Crystal & Space group & System & Functional & Remark & Result \\
\hline
interstitial O in amorphous In-Ga-Zn oxide (In:Ga:Zn = 4:1:1) & - & at a site where it rests at charge 0 as a peroxide ion, with O bonded to Ga at 1.94 Å, Zn at 2.11 Å, In at 2.47 Å, and O bonded to In at 2.25 Å, In at 2.29 Å, Fermi level at the conduction band minimum, against ½O2 & HISS & a learned potential made the glass; not checked against measurements, and a related check on crystals missed; a single hole may be bound too weakly; one site in one model & formation energy (charge -1) -0.30 eV \\
monoclinic HfO$_2$ & - & Ca$_{Hf}$–Cu$_{i}$ pair, charge +2, spin 1/2, about C1 symmetry, nucleus: O with 3 Hf at 2.12 to 2.16 Å and 1 O at 2.30 Å, 2.3 Å from the atom with the most spin & r²SCAN on HSE06 geometries & in a test radical the isotropic part was over 25% off the all-electron value & isotropic ¹⁷O hyperfine coupling a -76.2 MHz; axial ¹⁷O hyperfine coupling b (A∥ = a + 2b) -66.8 MHz \\
reaction Mo(CH2CHCH2)Cp(CO)2* → Mo(CH2CCH2)Cp(CO)2* + H* on Mo(321) precovered with 1.8 CH2CHCH2 per nm² & - & simulation cell of 1.67 nm² in the surface plane & rev-vdW-DF2 & this method missed its lab check on clean surfaces' barriers; the layer rearranges into a higher form than its reference, and a lower one may exist; the search may have missed a lower arrangement of the layer; the clean surface was searched harder than the layer; it binds differently on the clean surface & energy of the transition state less that on the clean surface, both relative to the gas 0.70 eV \\
Q³ α-cristobalite SiO$_2$(101) surface (4.9 SiOH nm⁻²) & - & band of the O-H stretch of weakly hydrogen-bonded OH bonded to Si (the higher in wavenumber of 2 such; 3 modes per cell) at the reacting site after the step O-SiMe3* + [AlMe2(OiPr)]2 → O-Al2Me3(OiPr)2* + SiMe4 (earlier: SiMe3(NMe2) binds at O-H and loses NMe2 as HNMe2), lateral cell size 1.6 nm² & r²SCAN+rVV10 & such values missed their lab check in r2SCAN+rVV10; the product may have lower forms; rough for a hydrogen-bonded group & anharmonic wavenumber (Morse estimate) 3557 cm-1 \\
amorphous-phase SrTiO$_3$ & - & reaction Sr-O + HF → Sr-F + H-O of one molecule with one Sr-O bond, at a representative 2.65 Å Sr–O bond, with the attacked Sr coordinated by 7 O, and the leaving O by 1 Ti and 3 Sr at 101°, 116° and 125° to that bond & PBE0-D3(BJ) on r²SCAN+rVV10 geometries & the same calculation in r2SCAN+rVV10 missed its lab check on reaction energies; a learned potential made the glass; other bonds change too; the search is unsure in glasses with a metal; the molecule falls apart with no barrier & reaction energy (from the free gas and the empty glass, negative if favourable) -0.94 eV \\
the reaction Co(iPr-amd)2* → Co(CH3CH(CH2)NC(CH3)NCH(CH3)CH3)(iPr-amd)* + H* on Co/Si-terminated CoSi(100) precovered with 14.1 Si per nm² & - & 1.56 nm² cell, iPr-amd: N,N'-diisopropylacetamidinate & r²SCAN+rVV10//rev-vdW-DF2 & the same calculation in rev-vdW-DF2 missed its lab check on clean surfaces' barriers; the surface itself rearranges; the clean surface was searched harder than the layer; DFT didn't follow the whole path; the slab's lower magnetic state isn't used; may be bound too weakly, as this method favours another spin; it binds differently on the clean surface & energy of the transition state less that on the clean surface, both relative to the gas 4.10 eV \\
adsorbate-free Cu(110) surface & - & ordered monolayer of the phosphonic acid C10H6F17O3P (R-PO(OH)2 → RPO3H* + ½ H2, R = 1H,1H,2H,2H-perfluorodecyl) & rev-vdW-DF2 & this kind of calculation missed its lab check & packing density with the lowest energy per molecule (out of 2.79, 3.19 and 3.72) 3.72 molecules/nm² \\
reaction Ni(tmeda)Cl* → NiCl* + tmeda* on Al-terminated Ni2Al3(10-11) & - & tmeda: tetramethylethylenediamine & r²SCAN+rVV10//rev-vdW-DF2 & the same calculation in rev-vdW-DF2 missed its lab check; the saddle is mainly another motion than the bond's breaking & activation barrier from the adsorbed reactant 0.73 eV \\
amorphous oxide with a metal composition of In:Ga:Zn = 1:2:1 & - & In atom (bonded to 6 O; to 5 O without the defect; 3.92 Å from the defect) at an O vacancy with one H 2.3 Å away (charge -1; as H on metal; the missing O was bonded to 1 In, 2 Ga and 1 Zn; the metals nearest to the vacant site are Ga at 1.6 Å, In at 1.7 Å, Ga at 2.5 Å, Zn at 2.6 Å and In at 3.7 Å) & LAK on r²SCAN geometries & such values missed their lab check, which had only other elements; a learned potential made the glass; metals trap two of the electrons, and in HSE06 such forms are almost never as stable as charge +1 & quadrupole coupling C_Q of ¹¹⁵In 297 MHz \\
the gas-phase dissociative ionization e⁻ + Bi(NMe2) → Bi + NMe2⁺ (rearranged) + 2 e⁻ & - & - & B2GP-PLYP-D3(BJ)//ωB97X-D3(BJ) & not checked against measurements; a ground state's spin is unsure & thermochemical threshold energy at 0 K 7.34 eV \\
alpha-Al2O3 & R-3c & Mg on Al's site next to Zr on Al's site, charge +1, spin 1/2, about C1 symmetry, nucleus: Al with 6 O at 1.81 to 2.01 Å, 1.84 Å from the atom with the most spin & DD-PBE0 on HSE06 geometries & - & quadrupole coupling eQVzz/h of ²⁷Al -3.41 MHz; net spin on the atom (in its Voronoi cell) -0.010 electrons \\
α-Ge & - & N$_{Ge}$–Sn$_{Ge}$ pair, C_3v configuration in the 0 charge state, lattice constants fixed at measured values & RPBE & - & mean distance from N to 3 Ge neighbours (for the defect's N, 64-site cell, one k-point) 2.106 Å \\
aqueous cleavage of the Si-O bond of Si(OSi(OH)3)(OH)2-OSi(OH)3 (a cluster model of SiO2) by water (helped by H3PO4) & - & 3 added explicit waters, c(etchant) = 1 mol/L, along the associative path & ωB97M-V/C-PCM//B3LYP-D4 & this method missed its lab check; the change with temperature is unreliable & log10 of the Eyring rate per bond in s⁻¹ (80 °C, 1 mol/L of etchant) -0.9; log10 of the Eyring rate per bond in s⁻¹ (160 °C, 1 mol/L of etchant) -0.8 \\
C & Fd-3m & Co on C's site at the 90° Shockley partial, Burgers vector 1/6⟨112⟩, line along ⟨110⟩, glide plane (111), core structure: glide set, with the double-period reconstruction, one defect per 10.1 Å of line & HSE06 on r²SCAN geometries & the same calculation in r2SCAN missed its lab check in Si & binding energy to the dislocation (positive if they attract, Fermi level 0.01 eV above the valence band) 1.98 eV; binding energy to the dislocation (positive if they attract, Fermi level 4.81 eV above the valence band) 5.02 eV \\
V_O–H complex near the m-HfO$_2$(001)/a-SiO$_2$ interface & - & within monoclinic HfO$_2$, 0.2 Å away from interface no. 1 & HSE06 & one site in one model; the defect moves or rebonds away from this site; its depth differs with its charge & net spin moment (charge state +1) 0.00 μB; length of the H atom's shortest bond, to Si (charge state +1) 1.471 Å; intrinsic atomic orbital (IAO) charge of the H atom (charge state +1) -0.18 e \\
GaF3(01-12) at its fivefold site & - & reaction Ga(THF)* + 3 F* → Ga vacancy + GaF3(THF)(g) at a top Ga atom (originally bonded to 5 F), 2.01 nm² cell & HSE06-D3(BJ)//r²SCAN+rVV10 & not checked against measurements & desorption energy of the etch product 4.60 eV \\
vanadium aluminum carbide V$_2$AlC & No. 194 & Sb diffusion by exchange with a vacancy, occupying the Al lattice site, associated with a missing Al atom & RPBE on r²SCAN geometries & the same calculation in r2SCAN missed its lab check; diffusion in real samples may be far faster & activation energy of diffusion with equilibrium vacancies (against bulk Al) 2.98 eV \\
RhAl intermetallic & No. 221 & Cr$_{Rh}$ center & r2SCAN & not checked against measurements & solution energy (against bulk Cr and bulk Rh) 2.17 eV \\
H adatom on Pt(100) & - & - & r²SCAN+rVV10 & this method missed its lab check on barriers & hopping diffusion barrier in the easiest direction 0.199 eV \\
reaction Sc(N(CH3)2)3* → Sc(CH3NCH2)(N(CH3)2)2* + H* on Al/Sc-terminated Al3Sc(111) precovered with 3.4 N(CH3)2 per nm² & - & simulation cell of 2.03 nm² in the surface plane & harmonic transition-state theory on optB88-vdW//rev-vdW-DF2 & the same calculation in rev-vdW-DF2 missed its lab check on clean surfaces' barriers; the layer rearranges into a higher form than its reference, and a lower one may exist; an adsorbed state may be short-lived; the surface itself rearranges; may be too fast, as any rise to the separated fragments isn't counted & log10 of the forward rate constant in s⁻¹ (200 °C) 5.6; log10 of the forward rate constant in s⁻¹ (300 °C) 6.8; log10 of the forward rate constant in s⁻¹ (400 °C) 7.6 \\
rs-AlN with 12.5 cation% Li and 25 cation% Hf & - & fully relaxed, single Al$_{30}$Hf$_{12}$Li$_6$N$_{48}$ SQS & r2SCAN & the same calculation in HSE06 missed its lab check & calculated band gap (counting any defect levels) 1.4 eV \\
reaction Si3H8* → SiH3SiH2* + SiH3* on Si-terminated CoSi2(111) precovered with 0.7 iPr-dad per nm² & - & 1.49 nm² cell, iPr-dad: 1,4-diisopropyl-1,4-diazabutadiene & harmonic transition-state theory on RPBE//rev-vdW-DF2 & the reactant is unbound in this method, so this means little & log10 of the forward rate constant in s⁻¹ (200 °C) 0.8; log10 of the forward rate constant in s⁻¹ (300 °C) 2.7; log10 of the forward rate constant in s⁻¹ (400 °C) 4.1 \\
amorphous InGaZnO$_4$ with a low mass density of 5.24 g cm⁻³ & - & O atom (of a hydroxyl; neighbours Zn at 2.00 Å (which has 3 O), In at 2.14 Å (5 O); H at 0.963 Å; 0.96 Å from the defect) at interstitial H (charge -1; as a hydroxyl; nearest metals Zn at 2.6 Å, In at 2.7 Å, Ga at 3.4 Å, Ga at 3.5 Å and Zn at 3.6 Å) & HSE06 ΔSCF on r²SCAN geometries & a learned potential made the glass; metals trap two of the electrons, and in HSE06 such forms are almost never as stable as charge +1; includes a lasting rearrangement of the glass; without the cell's charged background, about 0.2 eV higher per unit of positive charge & core-level O 1s binding-energy shift (relative to its element's mean in the defect-free film) 1.37 eV \\
the gas-phase ligand exchange Pt(MeCp)(CH3)3 + SiH(CH3)3 → PtH(MeCp)(CH3)2 + Si(CH3)4 & - & - & ωB97M-V//ωB97X-D3(BJ) & - & Eckart tunneling factor at the highest transition state (100 °C) 1; Eckart tunneling factor at the highest transition state (200 °C) 1; Eckart tunneling factor at the highest transition state (300 °C) 1; Eckart tunneling factor at the highest transition state (400 °C) 1 \\
amorphous oxide with a metal composition of In:Ga:Zn = 2:1:3 & - & In atom (bonded to 5 O; to 6 O without the defect; 2.56 Å from the defect) at an O vacancy (charge 0; the missing O was bonded to 2 In and 1 Zn; nearest metals In at 2.0 Å, Zn at 2.3 Å, In at 2.6 Å, Zn at 2.6 Å and In at 3.0 Å) & r2SCAN & not checked against measurements; a learned potential made the glass; it may ionize in a larger cell; with the core hole its sign may differ & initial-state In 1s binding-energy shift (relative to its element's mean in the defect-free film) 0.49 eV; initial-state In 1s binding-energy shift (relative to the same atom without the defect) 0.32 eV \\
amorphous HfO2 on amorphous In3GaZn2O8 & - & N on O's site with added H (charge 0; 0.9 Å into the amorphous In3GaZn2O8 from the interface; nearest its centre are H at 0.5 Å, N at 0.5 Å and Ga at 2.0 Å) in a stack & PBEsol on HSE06 geometries & atoms' shifts narrowly missed their lab check; one small model of the interface & initial-state O 1s binding-energy shift caused by the defect (one atom 3.0 Å from the defect's centre) -0.07 eV; initial-state O 1s binding-energy shift caused by the defect (one atom 3.1 Å from the defect's centre) 0.01 eV; initial-state Hf 4f binding-energy shift caused by the defect (one atom 3.2 Å from the defect's centre) -0.01 eV; initial-state O 1s binding-energy shift caused by the defect (one atom 3.3 Å from the defect's centre) -0.01 eV; initial-state O 1s binding-energy shift caused by the defect (mean over 2 atoms 3.4 Å from the defect's centre) -0.01 eV; initial-state In 3d binding-energy shift caused by the defect (one atom 3.4 Å from the defect's centre) 0.02 eV \\
gaseous ZrPh(OMe)3 & - & name: trimethoxo(phenyl)zirconium & binary-encounter-Bethe (BEB) theory on G0W0 levels//ωB97X-D3(BJ) & not checked against measurements & total electron-impact ionization cross section at 10 eV 0.667 Å²; total electron-impact ionization cross section at 12 eV 2.41 Å²; total electron-impact ionization cross section at 15 eV 6.03 Å²; total electron-impact ionization cross section at 20 eV 13.4 Å²; total electron-impact ionization cross section at 30 eV 23.8 Å²; total electron-impact ionization cross section at 50 eV 32.5 Å² \\
amorphous Ga2O3 & - & O atom (bonded to 3 Ga at 1.84 to 2.13 Å) (the higher in coupling of 2 such), defect-free, quenched sample 7 & LAK on r²SCAN geometries & such values missed their lab check; a learned potential made the glass & quadrupole coupling C_Q of ¹⁷O 4.80 MHz \\
MgZn7Se8 & F-43m & Bi on Zn's site, an ordered alloy, on the 4b site with 4 Se neighbours at a mean 2.47 Å & r²SCAN with HSE06 band edges + a polaron self-interaction correction & - & zero phonon line (hole capture at charge 0) 1.98 eV; relaxation energy (hole capture at charge 0) 0.61 eV; mean phonon energy (hole capture at charge 0) 14 meV; lower bound on the Huang Rhys factor (hole capture at charge 0) 44.5; classical barrier to nonradiative capture (hole capture at charge 0) 0.77 eV; emission width at 300 K (hole capture at charge 0) 0.42 eV \\
reactant complex of the gas-phase reaction HfCp2Cl2 + SiH(OSiH3)3 → HfHCpCl2 + Si(OSiH3)3(cyclo[CHCHCHCHCH]) & - & singlet; second reactant: a molecular model of a hydride; surface modeled: silica & r²SCAN-D4//ωB97X-D3(BJ) & not checked against measurements & enthalpy at 298 K relative to the separated reactants -23.2 kJ/mol \\
the reaction Mo(CH3NCH2)* → Mo* + CH3NCH2* on Mo/Si-terminated tetragonal MoSi2(110) & - & - & optB88-vdW//rev-vdW-DF2 & the same calculation in rev-vdW-DF2 missed its lab check; the saddle has no imaginary mode on a rigid slab & activation barrier from the adsorbed reactant 0.64 eV \\
amorphous oxide with a metal composition of In:Ga:Zn = 5:1:6 & - & O atom (bonded to 2 In and 2 Zn; 2.96 Å from the defect) at an O vacancy (charge 0; the missing O was bonded to 1 In and 2 Zn; nearest metals In at 1.3 Å, Zn at 1.7 Å, Zn at 2.7 Å, Zn at 2.8 Å and Zn at 3.2 Å) & r2SCAN & such values missed their lab check; a learned potential made the glass; includes a lasting rearrangement of the glass; the sign means little, as η is near 1 & quadrupole coupling C_Q of ¹⁷O 3.95 MHz; field-gradient asymmetry η 0.95 \\